1. Ba2ZnO2Te [P4/mmm]: r2SCAN+rVV10 mass per unit volume 6.33 g/cm³, energy above the convex hull of competing phases 60 meV per atom, E_coh 4.57 eV per atom
2. CuMgGeO4 [Imma]: r²SCAN mass per unit volume 5.23 g/cm³, energy above the convex hull of competing phases 44 meV per atom, E_coh 4.83 eV per atom
3. Tl2CdF4 [Pnnm]: r²SCAN mass per unit volume 7.15 g/cm³, E_coh 3.36 eV per atom
4. MnInCl3 [Pm-3m]: r²SCAN mass per unit volume 3.67 g/cm³, energy above the convex hull of competing phases 18 meV per atom, E_coh 3.26 eV per atom
5. TiVO4 [Cmmm]: r²SCAN mass per unit volume 4.47 g/cm³, energy above the convex hull of competing phases 45 meV per atom, E_coh 6.39 eV per atom
6. NaMg4CuAg4 [P4/m]: r²SCAN mass per unit volume 5.60 g/cm³, E_coh 2.44 eV per atom, electronic density of states at the Fermi level N(EF) 0.294 per eV per atom
7. LuB12 [Fm-3m]: r²SCAN mass per unit volume 4.91 g/cm³, energy above the convex hull of competing phases -28 meV per atom, E_coh 6.31 eV per atom, electronic density of states at the Fermi level N(EF) 0.07 per eV per atom [observed: density 4.868 g/cm³ (UB12 type, powder, X-ray density)]
8. SmSbTe [P4/nmm]: r2SCAN+rVV10 mass per unit volume 7.67 g/cm³, energy above the convex hull of competing phases -110 meV per atom, electronic density of states at the Fermi level N(EF) 0.19 per eV per atom
9. Co3Al3Cr2O12 [R3]: r2SCAN+U mass per unit volume 5.21 g/cm³, energy above the convex hull of competing phases 51 meV per atom
10. TiNi3Rh3B3 [P63mc]: r²SCAN mass per unit volume 8.78 g/cm³, energy above the convex hull of competing phases 43 meV per atom, E_coh 5.83 eV per atom, electronic density of states at the Fermi level N(EF) 0.59 per eV per atom
11. BaRu2Sb2 [I4/mmm]: r²SCAN mass per unit volume 7.86 g/cm³, energy above the convex hull of competing phases 46 meV per atom, E_coh 4.47 eV per atom, electronic density of states at the Fermi level N(EF) 0.32 per eV per atom
12. Ni2Ga3Bi2 [R-3m]: PBE mass per unit volume 8.29 g/cm³, energy above the convex hull of competing phases 89 meV per atom, E_coh 3.41 eV per atom, electronic density of states at the Fermi level N(EF) 0.39 per eV per atom
13. delafossite CuFeO2 [R-3m]: r²SCAN mass per unit volume 5.55 g/cm³, energy above the convex hull of competing phases 30 meV per atom, E_coh 4.78 eV per atom [observed: density 5.41 g/cm³ (delafossite)]
14. ScNbO4 [P-1]: r²SCAN mass per unit volume 5.08 g/cm³, E_coh 6.99 eV per atom
15. Na2WTcO6 [P-1]: r2SCAN+U mass per unit volume 5.71 g/cm³, energy above the convex hull of competing phases 73 meV per atom
16. Mn6OF11 [Amm2]: r2SCAN+U mass per unit volume 4.00 g/cm³, energy above the convex hull of competing phases 28 meV per atom